DFT results

SiO2/4H-SiC(11-20) interface, Si atom (bonded to 2 O at 1.64 to 1.69 Å, 1 C at 1.86 Å and 1 Si at 2.48 Å; 1.5 Å from the defect's centre; 0.6 Å into the amorphous SiO2 from the interface) at an O vacancy (charge 0; 1.7 Å into the amorphous SiO2 from the interface) in a stack
functional: HSE06 ΔSCF
remark: atoms' shifts narrowly missed their lab check; one small model of the interface; the frozen core made Si's shifts 12% too large in test molecules; includes this model's interface dipole
ΔBE(Si 2p) vs. the interior average of defect-free 4H-SiC: 0.92 eV